Compound & Space group & System & Functional & Remark & Result \\
\hline
beta-Li$_{3}$PO$_{4}$ & - & point defect $\mathrm{Ca_{Li}}$, lattice site 2a (0 0.16 0), growth environment most favourable for its incorporation & r2SCAN with HSE06 band edges & - & formation energy with Fermi level in mid gap 0.67 eV \\
Rb2GdScS4 & P-3m1 & - & r2SCAN + spin-orbit coupling & - & orbital moments (spins along a, Gd) 0.017 μB; orbital moments (spins along [0.05 0.10 1], Gd) 0.017 μB \\
BaSeO$_{4}$ & No. 14 & at 300 kelvin & r2SCAN meta-GGA & - & four phonon percent of heat carrying phonons scattering 11; tunnelling percent of conductivity 17 \\
1L BiOCl/Bi (0001) interface & - & - & r2SCAN+rVV10 with HSE06 band edges & this method failed a lab check: a barrier's change between two contacts, against spectra & electron barrier -0.28 eV \\
Fe$_{7}$CoN$_{2}$ & No. 225 & - & r2SCAN meta-GGA & - & bulk over shear modulus 7.95; transverse sound speed 1.85 km/s; mean sound speed 2.11 km/s; Debye temperature 284 K \\
KIr$_{2}$As$_{2}$ & No. 139 & Mössbauer signal from 193Ir nuclei & r2SCAN meta-GGA & - & quadrupole splitting (Ir) 1.84 mm/s; field gradient Vzz (Ir) 11.9 ×10²¹ V/m²; field gradient's asymmetry (Ir) 0.00 \\
MgAu4Zn3 & P4/mmm & - & r2SCAN meta-GGA & - & field gradient Vzz (Au) 3.33 ×10²¹ V/m²; field gradient's asymmetry (Au) 0.64 \\
Ti$_{3}$Au$_{2}$Ga$_{3}$ & No. 71 & - & r2SCAN meta-GGA & - & field gradient Vzz (Au) 8.73 ×10²¹ V/m²; field gradient's asymmetry (Au) 0.56; quadrupole coupling size (Au) 115 MHz; highest NQR line (Au) 60.7 MHz \\